At the r2SCAN level, the Co-decorated coherent Rh(111)/Ru(0001) interface (interfacial solute density of one atom per 0.75 nm², 1:1 surface cells in coincidence at 0°, ruthenium layer strained by -0.6% and -0.6%) (remark: this method missed its lab check; an idealized interface, with no sites tried inside the Ru; the host has moments that may be an artifact; the conductor would break within itself first) shows a Rice-Wang strengthening energy per solute atom (positive = strengthening, negative = embrittling), solute remaining on the Rh surface of -0.31 eV and a change in ideal work of separation per area, solute remaining on the Rh surface of -0.07 J/m². According to r2SCAN, Ni solute at the bcc Mo Σ5 (001) twist grain boundary (solute coverage of one atom per 0.99 nm²) (remark: only its sign was checked against measurements) has a Rice-Wang change in work of separation per solute atom, solute left in its as-cleaved position (negative if embrittling) of 0.00 eV and an areal change in separation energy caused by the solute, with no solute rearrangement to other sites on the fracture surface of 0.00 J/m². At the r2SCAN level, Mn substituting for Ru at the Σ9 (221)[1-10] symmetric tilt grain boundary in CsCl-type RuAl (solute coverage of one atom per 0.80 nm²) (remark: not checked against measurements; the fracture surfaces are metastable) shows a Rice-Wang change in cleavage work per impurity atom (negative when embrittling), impurity at its minimum-energy site on either cleaved surface of -0.89 eV, a Δ(2γ_int), solute at its most stable site on either fracture surface of -0.18 J/m² and a free-surface segregation energy ΔE_seg^FS in RuAl, relative to the solute on a substitutional bulk site, for the most stable site on either fracture surface (negative = segregation favored) of -1.23 eV. At the PBEsol level, an F interstitial located at the Sigma 5 (310)[001] symmetric tilt boundary in L12-ordered Al3Sc (solute coverage of one atom per 1.06 nm²) (remark: not checked against measurements; on the faces it's nearly two separate defects) shows a Rice-Wang change in cleavage work per impurity atom (negative when embrittling), impurity at its minimum-energy site on either cleaved surface of -1.90 eV.